Calculated properties

We ran SevenNet-0 (machine-learned potential) on Zn2Hg2SeS3 [P1] and found that its lowest optical phonon at the zone centre (negative if imaginary) is 21.89 cm⁻¹.